Calculated properties

Q: What does r2SCAN give for CdZn<sub>4</sub>SeTe<sub>4</sub> (100) (space group Imm2, orthorhombic) (d<sub>slab</sub> = 6.4 Å)?
A: The ionization potential is 5.57 eV.